{"formula": "tetragonal SrMnAsF", "sg": "P4/nmm", "xc": "r2SCAN+rVV10", "density [g/cm³]": 5.15, "energy above competing phases [meV/atom]": -64, "cohesive energy [eV/atom]": 4.58}
{"formula": "TbCoO3", "sg": "Pnma", "xc": "PBE", "density [g/cm³]": 8.35, "energy above competing phases [meV/atom]": 13}
{"formula": "hexagonal ScMnSb", "sg": "P6̄2m", "xc": "r²SCAN", "density [g/cm³]": 6.10, "energy above competing phases [meV/atom]": 77, "cohesive energy [eV/atom]": 3.94, "states at Fermi level [per eV per atom]": 0.41}
{"formula": "tetragonal NaEuMo₂O₈", "sg": "I4̄", "xc": "r²SCAN", "density [g/cm³]": 5.29, "energy above competing phases [meV/atom]": -49, "cohesive energy [eV/atom]": 5.58}
{"formula": "trigonal VO₂", "sg": "P3̄1m", "xc": "r²SCAN", "density [g/cm³]": 4.83, "cohesive energy [eV/atom]": 6.04, "states at Fermi level [per eV per atom]": 0.40, "experimental value": "VO2 (P21/c): density 4.654 g/cm³, cohesive energy 5.96 eV per atom (heats of formation)"}
{"formula": "tetragonal SrEuTh₂P₄", "sg": "I4̄m2", "xc": "r²SCAN", "density [g/cm³]": 6.43, "energy above competing phases [meV/atom]": 30, "cohesive energy [eV/atom]": 5.31, "states at Fermi level [per eV per atom]": 0.46}
{"formula": "CuTaNbS4", "sg": "P3m1", "xc": "r2SCAN+rVV10", "density [g/cm³]": 6.25, "energy above competing phases [meV/atom]": 11, "cohesive energy [eV/atom]": 5.60, "states at Fermi level [per eV per atom]": 0.32}
{"formula": "hexagonal HgWSe₂", "sg": "P6̄m2", "xc": "r2SCAN+rVV10", "density [g/cm³]": 9.99, "cohesive energy [eV/atom]": 4.07}